Q: What does binary-encounter-Bethe (BEB) theory on G0W0 levels//ωB97X-D3(BJ) give for gaseous MoOCl(OiPr) (name: chloro(isopropoxo)oxomolybdenum) (remark: not checked against measurements)?
A: The total electron-impact ionization cross section at 70 eV is 19.9 Å², the total electron-impact ionization cross section at 100 eV is 19.6 Å², the total electron-impact ionization cross section at 200 eV is 15.8 Å², the total electron-impact ionization cross section at 500 eV is 9.45 Å² and the total electron-impact ionization cross section at 1000 eV is 5.76 Å².

Task: estimate the binary-encounter-Bethe (BEB) theory on G0W0 levels//ωB97X-D3(BJ) result for gaseous SnMe(NMe2) (name: (dimethylamido)(methyl)tin) (remark: not checked against measurements).
Answer: total electron-impact ionization cross section at 70 eV 16.8 Å², total electron-impact ionization cross section at 100 eV 15.9 Å², total electron-impact ionization cross section at 200 eV 12.2 Å², total electron-impact ionization cross section at 500 eV 6.94 Å² and total electron-impact ionization cross section at 1000 eV 4.16 Å²

Task: estimate the binary-encounter-Bethe (BEB) theory on G0W0 levels//ωB97X-D3(BJ) result for gaseous Cu(OMe) (name: methoxocopper) (remark: not checked against measurements).
Answer: total electron-impact ionization cross section at 70 eV 9.15 Å², total electron-impact ionization cross section at 100 eV 9.38 Å², total electron-impact ionization cross section at 200 eV 8.37 Å², total electron-impact ionization cross section at 500 eV 5.61 Å² and total electron-impact ionization cross section at 1000 eV 3.63 Å²

Task: estimate the binary-encounter-Bethe (BEB) theory on G0W0 levels//ωB97X-D3(BJ) result for gaseous Sb(SH)3 (name: tris(sulfanyl)antimony) (remark: not checked against measurements).
Answer: total electron-impact ionization cross section at 70 eV 17.7 Å², total electron-impact ionization cross section at 100 eV 16.3 Å², total electron-impact ionization cross section at 200 eV 11.9 Å², total electron-impact ionization cross section at 500 eV 6.54 Å² and total electron-impact ionization cross section at 1000 eV 3.85 Å²

Q: What does binary-encounter-Bethe (BEB) theory on G0W0 levels//ωB97X-D3(BJ) give for gaseous Ti(NH2)3(NMe2) (name: triamido(dimethylamido)titanium) (remark: not checked against measurements)?
A: The total electron-impact ionization cross section at 70 eV is 22.2 Å², the total electron-impact ionization cross section at 100 eV is 21.6 Å², the total electron-impact ionization cross section at 200 eV is 17.3 Å², the total electron-impact ionization cross section at 500 eV is 10.2 Å² and the total electron-impact ionization cross section at 1000 eV is 6.21 Å².

Task: estimate the binary-encounter-Bethe (BEB) theory on G0W0 levels//ωB97X-D3(BJ) result for gaseous Ti(SiH3)4 (name: tetrakis(silyl)titanium) (remark: not checked against measurements).
Answer: total electron-impact ionization cross section at 70 eV 23.6 Å², total electron-impact ionization cross section at 100 eV 21.9 Å², total electron-impact ionization cross section at 200 eV 16.2 Å², total electron-impact ionization cross section at 500 eV 9.01 Å² and total electron-impact ionization cross section at 1000 eV 5.34 Å²

Q: What does binary-encounter-Bethe (BEB) theory on G0W0 levels//ωB97X-D3(BJ) give for gaseous RuBr (name: ruthenium monobromide) (remark: not checked against measurements)?
A: The total electron-impact ionization cross section at 70 eV is 11.9 Å², the total electron-impact ionization cross section at 100 eV is 11.3 Å², the total electron-impact ionization cross section at 200 eV is 8.71 Å², the total electron-impact ionization cross section at 500 eV is 5.04 Å² and the total electron-impact ionization cross section at 1000 eV is 3.04 Å².

Task: estimate the binary-encounter-Bethe (BEB) theory on G0W0 levels//ωB97X-D3(BJ) result for gaseous TePhCl (name: chloro(phenyl)tellurium) (remark: not checked against measurements).
Answer: total electron-impact ionization cross section at 70 eV 22.8 Å², total electron-impact ionization cross section at 100 eV 21.6 Å², total electron-impact ionization cross section at 200 eV 16.5 Å², total electron-impact ionization cross section at 500 eV 9.43 Å² and total electron-impact ionization cross section at 1000 eV 5.65 Å²

Q: What does binary-encounter-Bethe (BEB) theory on G0W0 levels//ωB97X-D3(BJ) give for gaseous AsH2(NiPr2) (name: (diisopropylamino)arsine) (remark: not checked against measurements)?
A: The total electron-impact ionization cross section at 70 eV is 25.1 Å², the total electron-impact ionization cross section at 100 eV is 24.1 Å², the total electron-impact ionization cross section at 200 eV is 18.8 Å², the total electron-impact ionization cross section at 500 eV is 10.8 Å² and the total electron-impact ionization cross section at 1000 eV is 6.51 Å².

Task: estimate the binary-encounter-Bethe (BEB) theory on G0W0 levels//ωB97X-D3(BJ) result for gaseous PH(tBu) (name: (tert-butyl)hydridophosphorus) (remark: not checked against measurements).
Answer: total electron-impact ionization cross section at 70 eV 16.1 Å², total electron-impact ionization cross section at 100 eV 15.3 Å², total electron-impact ionization cross section at 200 eV 11.8 Å², total electron-impact ionization cross section at 500 eV 6.74 Å² and total electron-impact ionization cross section at 1000 eV 4.04 Å²

Task: estimate the binary-encounter-Bethe (BEB) theory on G0W0 levels//ωB97X-D3(BJ) result for gaseous Pd(PF3)2 (name: bis(trifluorophosphine)palladium) (remark: not checked against measurements).
Answer: total electron-impact ionization cross section at 70 eV 17.7 Å², total electron-impact ionization cross section at 100 eV 18.4 Å², total electron-impact ionization cross section at 200 eV 16.3 Å², total electron-impact ionization cross section at 500 eV 10.5 Å² and total electron-impact ionization cross section at 1000 eV 6.61 Å²

Task: estimate the binary-encounter-Bethe (BEB) theory on G0W0 levels//ωB97X-D3(BJ) result for gaseous ZnMe(SiMe3) (name: methyl(trimethylsilyl)zinc) (remark: not checked against measurements).
Answer: total electron-impact ionization cross section at 70 eV 20.0 Å², total electron-impact ionization cross section at 100 eV 19.3 Å², total electron-impact ionization cross section at 200 eV 15.4 Å², total electron-impact ionization cross section at 500 eV 9.24 Å² and total electron-impact ionization cross section at 1000 eV 5.71 Å²

Task: estimate the binary-encounter-Bethe (BEB) theory on G0W0 levels//ωB97X-D3(BJ) result for gaseous Hf(NMe2)3(OMe) (name: tris(dimethylamido)(methoxo)hafnium) (remark: not checked against measurements).
Answer: total electron-impact ionization cross section at 70 eV 36.6 Å², total electron-impact ionization cross section at 100 eV 35.6 Å², total electron-impact ionization cross section at 200 eV 28.2 Å², total electron-impact ionization cross section at 500 eV 16.6 Å² and total electron-impact ionization cross section at 1000 eV 10.0 Å²

Q: What does binary-encounter-Bethe (BEB) theory on G0W0 levels//ωB97X-D3(BJ) give for gaseous AgCl(CNMe) (name: chloro(methyl isocyanide)silver) (remark: not checked against measurements)?
A: The total electron-impact ionization cross section at 70 eV is 16.2 Å², the total electron-impact ionization cross section at 100 eV is 15.8 Å², the total electron-impact ionization cross section at 200 eV is 12.8 Å², the total electron-impact ionization cross section at 500 eV is 7.72 Å² and the total electron-impact ionization cross section at 1000 eV is 4.73 Å².

Q: What does binary-encounter-Bethe (BEB) theory on G0W0 levels//ωB97X-D3(BJ) give for gaseous RuF(CO)3 (name: tricarbonylfluororuthenium) (remark: not checked against measurements)?
A: The total electron-impact ionization cross section at 70 eV is 15.4 Å², the total electron-impact ionization cross section at 100 eV is 15.7 Å², the total electron-impact ionization cross section at 200 eV is 13.6 Å², the total electron-impact ionization cross section at 500 eV is 8.52 Å² and the total electron-impact ionization cross section at 1000 eV is 5.31 Å².

Task: estimate the binary-encounter-Bethe (BEB) theory on G0W0 levels//ωB97X-D3(BJ) result for gaseous VCl3(NiPr2) (name: trichloro(diisopropylamido)vanadium) (remark: not checked against measurements).
Answer: total electron-impact ionization cross section at 70 eV 33.1 Å², total electron-impact ionization cross section at 100 eV 32.1 Å², total electron-impact ionization cross section at 200 eV 25.4 Å², total electron-impact ionization cross section at 500 eV 14.9 Å² and total electron-impact ionization cross section at 1000 eV 9.00 Å²

Q: What does binary-encounter-Bethe (BEB) theory on G0W0 levels//ωB97X-D3(BJ) give for gaseous AlCpH2 (name: (cyclopentadienyl)dihydridoaluminium) (remark: not checked against measurements)?
A: The total electron-impact ionization cross section at 70 eV is 15.7 Å², the total electron-impact ionization cross section at 100 eV is 14.9 Å², the total electron-impact ionization cross section at 200 eV is 11.5 Å², the total electron-impact ionization cross section at 500 eV is 6.58 Å² and the total electron-impact ionization cross section at 1000 eV is 3.95 Å².

Q: What does binary-encounter-Bethe (BEB) theory on G0W0 levels//ωB97X-D3(BJ) give for gaseous SiCl2(py) (name: dichloro(pyridine)silicon) (remark: not checked against measurements)?
A: The total electron-impact ionization cross section at 70 eV is 23.8 Å², the total electron-impact ionization cross section at 100 eV is 22.8 Å², the total electron-impact ionization cross section at 200 eV is 17.6 Å², the total electron-impact ionization cross section at 500 eV is 10.1 Å² and the total electron-impact ionization cross section at 1000 eV is 6.08 Å².

Task: estimate the binary-encounter-Bethe (BEB) theory on G0W0 levels//ωB97X-D3(BJ) result for gaseous ScCp2(SH) (name: bis(cyclopentadienyl)(sulfanyl)scandium) (remark: not checked against measurements).
Answer: total electron-impact ionization cross section at 70 eV 32.5 Å², total electron-impact ionization cross section at 100 eV 31.1 Å², total electron-impact ionization cross section at 200 eV 24.2 Å², total electron-impact ionization cross section at 500 eV 14.0 Å² and total electron-impact ionization cross section at 1000 eV 8.43 Å²

Task: estimate the binary-encounter-Bethe (BEB) theory on G0W0 levels//ωB97X-D3(BJ) result for gaseous AsH2(iPr) (name: isopropylarsine) (remark: not checked against measurements).
Answer: total electron-impact ionization cross section at 70 eV 13.9 Å², total electron-impact ionization cross section at 100 eV 13.2 Å², total electron-impact ionization cross section at 200 eV 10.1 Å², total electron-impact ionization cross section at 500 eV 5.75 Å² and total electron-impact ionization cross section at 1000 eV 3.44 Å²